Computed values

Q: What does PBEsol give for monoclinic ordered Hf₀.₅Ti₀.₅O₂ (C2/m, monoclinic) (+3% strain along the [010] axis, no transverse cell relaxation)?
A: The tension-positive uniaxial stress is 8.449 GPa.